TlBiF₄ (space group Pmn2₁, no. 31) was studied in DFT (r2SCAN), where its net magnetization equals 0.00 μ_B/atom.